DFT results

- (001)-oriented silicon (2×1 surface, bare apart from the active site), band of the Ge-H stretch of GeH bonded to three Si (one mode per cell) at the reacting site before the step H* + H* → H2(g) (at neighbouring atoms of two dimers in one row (Si-H and Ge-H)), slab model with a cell area of 2.4 nm²: PBEsol (remark: not checked against measurements) surface-normal component of the infrared intensity per cell 18 km/mol
- SiO2 (amorphous, surface OH: 4.1 nm⁻²), band of the symmetric C-H stretch of CH3 bonded to N (3 modes per cell) at the reacting site before the step O-H* + O-Hf(NEtMe)3* → (O)2Hf(NEtMe)2* + HNEtMe (earlier: Hf(NEtMe)4 binds at O-H and loses NEtMe as HNEtMe), slab model with a cell area of 1.5 nm²: r2SCAN+rVV10 (remark: not checked against measurements; one small patch, and a learned potential made the glass) surface-normal component of the infrared intensity per cell 73 km/mol